Computed values

Mg3MoAs4 (space group Pmn21) by PET-OMAD-S (machine-learned potential) (remark: without LO-TO splitting) → top optical phonon 315 cm-1
YRhNiB2C (space group I-4m2) by SevenNet-l3i5 (machine-learned potential) → lowest optical phonon at the zone centre (negative if imaginary) 101.6 cm⁻¹